Calculated properties

1. Ti$_{3}$C$_{2}$Si MAX phase, substitutional Mg impurity at the Si site, 1-in-8 replacement: PBEsol electronic DOS in a window of about ±0.4 eV centered on the Fermi energy 0.327 states/eV per atom
2. orthorhombic Ga$_{5}$As$_{3}$Se$_{3}$ (Pmm2, orthorhombic), substitutional Sn impurity at the Ga site (next to 3 As and 1 Se), 1-in-30 replacement: r²SCAN (remark: doubtful) ΔE$_{sub}$ 1.81 eV